Simulation summary

ZrSnPtS6 [Cm] by r²SCAN → mean electron effective mass 1.02 electron masses
Fr4AuBr3 [Cmmm] by MS0 → mean electron effective mass 0.58 electron masses
NaLiSnO3 [C2] by AM05 → mean electron effective mass 0.42 electron masses
Sr2AuP [Fm-3m] by MS2 → mean electron effective mass 0.16 electron masses
ordered Mg0.8Zn0.2O [C2/m] by r²SCAN → mean electron effective mass 0.35 electron masses
KYLuF7 [Amm2] by r²SCAN → mean electron effective mass 0.59 electron masses
Li3H3I2ClBr3 [Cm] by r²SCAN → mean electron effective mass 0.51 electron masses
Zr3Pd4Bi2As2 [I-42m] by PBEsol (remark: doubtful: the gap is so narrow that the bands may be inverted) → mean electron effective mass 0.23 electron masses
Cu2CdSiSeSTe2 [P1] by PBEsol → mean electron effective mass 0.08 electron masses
La2Al2Se3S [Cm] by BEEF-vdW → mean electron effective mass 0.54 electron masses
PbHgZn2S4 [R3m] by PBEsol → mean electron effective mass 0.70 electron masses
CdSiSb2 [I-42d] by LDA → mean electron effective mass 0.03 electron masses
SnSi4O9 [C2] by AM05 (remark: doubtful) → mean electron effective mass 1.57 electron masses
Mg2Mn2SeTe3 [P-4m2] by r2SCAN+rVV10 (remark: not the ground state) → mean electron effective mass 1.67 electron masses
Al2Se5 [C2/m] by rVV10 → mean electron effective mass 0.23 electron masses
Pb2CdSn3S6 [C2/m] by HSE06 → mean electron effective mass 0.20 electron masses
In4GaAs4Sb [I-4m2] by HSE06 (remark: doubtful: the gap is so narrow that the bands may be inverted) → mean electron effective mass 0.02 electron masses
BaSr2Ca2O5 [C2/m] by vdW-DF-cx → mean electron effective mass 0.52 electron masses
Zn4Se2STe [Pm] by LDA (VWN) → mean electron effective mass 0.30 electron masses
K2Li2SnSe4 [C2/m] by PBEsol → mean electron effective mass 0.16 electron masses
P2Te2S [R-3m] by HSE06+D3(BJ) (remark: doubtful) → mean electron effective mass 0.10 electron masses
CaThI4Br2 [C2] by r2SCAN+D3(BJ) → mean electron effective mass 1.69 electron masses
CsH2SI [Pmma] by PBEsol → mean electron effective mass 0.45 electron masses
MgZnCd3Te5 [P1] by PBEsol → mean electron effective mass 0.09 electron masses